Calculated properties

crystal  symmetry  case  method  result  measured
intermetallic Hf3Ir2Pt13Sn2  P4/mmm, tetragonal  -  GGA-PBE  density ρ 18.66 g/cm3; decomposition energy ΔEd (compound minus competing phases) 28 meV atom⁻¹; cohesive energy per atom 6.36 eV atom⁻¹; DOS(EF) 0.44 per eV per atom  -
C2N2S  Cmcm  -  r2SCAN+D4  density ρ 1.47 g/cm3; decomposition energy ΔEd (compound minus competing phases) 666 meV atom⁻¹  -
Na2PbI4  I4/mmm  -  r²SCAN  density ρ 4.64 g/cm3; decomposition energy ΔEd (compound minus competing phases) 22 meV atom⁻¹; cohesive energy per atom 2.58 eV atom⁻¹  -
hafnium titanium germanide HfTi3Ge  I4/mmm, tetragonal  -  r²SCAN  density ρ 7.41 g/cm3; decomposition energy ΔEd (compound minus competing phases) 22 meV atom⁻¹; cohesive energy per atom 5.29 eV atom⁻¹; DOS(EF) 0.77 per eV per atom  -
Sn  P6/mmm  -  r²SCAN  density ρ 7.16 g/cm3; cohesive energy per atom 3.13 eV atom⁻¹; DOS(EF) 0.47 per eV per atom  Sn (tetragonal, I41/amd): cohesive energy 3.14 eV per atom; Sn (white tin, I41/amd): density 7.29 g/cm³ (288 K)
Cs2PdAs2  Cmcm  -  r²SCAN  density ρ 5.04 g/cm3; decomposition energy ΔEd (compound minus competing phases) -81 meV atom⁻¹; cohesive energy per atom 2.89 eV atom⁻¹  -
uranium titanium antimonide U3TiSb5  P63/mcm, hexagonal  -  GGA-PBEsol  density ρ 10.80 g/cm3; DOS(EF) 2.13 per eV per atom  -
Cu2V4O11  C2/m  -  r²SCAN  density ρ 4.20 g/cm3; decomposition energy ΔEd (compound minus competing phases) 24 meV atom⁻¹; cohesive energy per atom 5.53 eV atom⁻¹  -
LaMnTeO6  C2/c, monoclinic  -  r²SCAN  density ρ 5.67 g/cm3; decomposition energy ΔEd (compound minus competing phases) 2 meV atom⁻¹; cohesive energy per atom 5.16 eV atom⁻¹  -
intermetallic GdPaPt2  P21/m, monoclinic  -  r²SCAN  density ρ 14.26 g/cm3; decomposition energy ΔEd (compound minus competing phases) -16 meV atom⁻¹; cohesive energy per atom 6.59 eV atom⁻¹; DOS(EF) 0.91 per eV per atom  -
Mn2NH2  C2/m, monoclinic  -  r²SCAN  density ρ 5.22 g/cm3; cohesive energy per atom 3.40 eV atom⁻¹; DOS(EF) 0.093 per eV per atom  -
lithium titanium fluoride Li5Ti4F18  R-3, rhombohedral  -  r²SCAN  density ρ 2.37 g/cm3; decomposition energy ΔEd (compound minus competing phases) 88 meV atom⁻¹; cohesive energy per atom 4.99 eV atom⁻¹; DOS(EF) 0.12 per eV per atom  -
Sr2NiSbO6  I4/m, tetragonal  -  r2SCAN+U  density ρ 6.17 g/cm3; decomposition energy ΔEd (compound minus competing phases) 30 meV atom⁻¹  -
lanthanum osmium iridium silicide LaOsIrSi2  P4/nmm, tetragonal  -  r²SCAN  density ρ 10.78 g/cm3; decomposition energy ΔEd (compound minus competing phases) 1 meV atom⁻¹; cohesive energy per atom 6.64 eV atom⁻¹; DOS(EF) 0.43 per eV per atom  -
MnNi6GeTe  Amm2  -  r2SCAN+rVV10  density ρ 8.44 g/cm3; decomposition energy ΔEd (compound minus competing phases) 48 meV atom⁻¹; cohesive energy per atom 4.60 eV atom⁻¹; DOS(EF) 0.54 per eV per atom  -
pre-perovskite PbTiO3  I4/m  -  GGA-PBE  density ρ 6.58 g/cm3; decomposition energy ΔEd (compound minus competing phases) -23 meV atom⁻¹; cohesive energy per atom 5.83 eV atom⁻¹  PbTiO3 (tetragonal perovskite, P4mm): density 7.97 g/cm³
intermetallic Na5Sn2  R-3m, rhombohedral  -  r²SCAN  density ρ 3.11 g/cm3; decomposition energy ΔEd (compound minus competing phases) -1 meV atom⁻¹; cohesive energy per atom 1.94 eV atom⁻¹; DOS(EF) 0.25 per eV per atom  -
vanadium chromium carbide VCr2C2  Cmcm, orthorhombic  nonmagnetic calculation  r²SCAN  density ρ 6.52 g/cm3; cohesive energy per atom 5.49 eV atom⁻¹; DOS(EF) 0.705 per eV per atom  -
intermetallic Zr2PtCu  Fm-3m, cubic  -  r²SCAN  density ρ 10.15 g/cm3; DOS(EF) 1.047 per eV per atom  -
thallium manganese chloride Tl2Mn3Cl8  R-3m, rhombohedral  -  r2SCAN+U+rVV10  density ρ 3.99 g/cm3; decomposition energy ΔEd (compound minus competing phases) 43 meV atom⁻¹  -
lithium cadmium gallium fluoride LiCdGaF6  P-31c, trigonal  -  r²SCAN  density ρ 4.75 g/cm3; decomposition energy ΔEd (compound minus competing phases) -17 meV atom⁻¹; cohesive energy per atom 4.05 eV atom⁻¹  -
copper cadmium manganese oxide CuCd2Mn3O8  P-1, triclinic  -  r²SCAN  density ρ 5.94 g/cm3; decomposition energy ΔEd (compound minus competing phases) 60 meV atom⁻¹; cohesive energy per atom 4.40 eV atom⁻¹  -
intermetallic U2Pd2In  P4/mbm, tetragonal  -  r²SCAN  density ρ 11.71 g/cm3; decomposition energy ΔEd (compound minus competing phases) 32 meV atom⁻¹; cohesive energy per atom 4.76 eV atom⁻¹; DOS(EF) 0.97 per eV per atom  -
Rb2O  P-6  -  r²SCAN  density ρ 4.33 g/cm3; decomposition energy ΔEd (compound minus competing phases) 31 meV atom⁻¹; cohesive energy per atom 2.47 eV atom⁻¹  Rb2O (Fm-3m): density 4 g/cm³, cohesive energy 2.57 eV per atom
rucklidgeite (PbBi2Te4)  -  -  GGA-PBE  density ρ 7.49 g/cm3; decomposition energy ΔEd (compound minus competing phases) -1 meV atom⁻¹; cohesive energy per atom 2.81 eV atom⁻¹  density 7.92 g/cm³ (trigonal)
intermetallic Nb2Ni3Ga  P63/mmc, hexagonal  -  r²SCAN  density ρ 8.96 g/cm3; cohesive energy per atom 5.28 eV atom⁻¹; DOS(EF) 0.90 per eV per atom  -
zinc aluminum technetium sulfide ZnAl4TcS8  Cm, monoclinic  -  r2SCAN+rVV10  density ρ 3.56 g/cm3; decomposition energy ΔEd (compound minus competing phases) 41 meV atom⁻¹; cohesive energy per atom 4.52 eV atom⁻¹  -
LaCrOSe2  C2/m, monoclinic  -  r²SCAN  density ρ 6.32 g/cm3; decomposition energy ΔEd (compound minus competing phases) 8 meV atom⁻¹; cohesive energy per atom 5.22 eV atom⁻¹; DOS(EF) 0.07 per eV per atom  -
intermetallic Cs10Pd3Pt2  Immm, orthorhombic  -  GGA-PBE  density ρ 4.56 g/cm3; cohesive energy per atom 1.94 eV atom⁻¹  -
VRe2  I4/mmm  -  GGA-PBE  density ρ 16.35 g/cm3; decomposition energy ΔEd (compound minus competing phases) 59 meV atom⁻¹; cohesive energy per atom 7.20 eV atom⁻¹; DOS(EF) 0.75 per eV per atom  -
MoF3  I4/mmm  -  r²SCAN  density ρ 3.88 g/cm3; decomposition energy ΔEd (compound minus competing phases) 17 meV atom⁻¹; cohesive energy per atom 4.65 eV atom⁻¹  MoF3 (R-3c): density 4.64 g/cm³
potassium molybdenum rhenium oxide KMoReO6  P4/nmm, tetragonal  nonmagnetic calculation  r²SCAN  density ρ 6.14 g/cm3; cohesive energy per atom 5.47 eV atom⁻¹; DOS(EF) 0.235 per eV per atom  -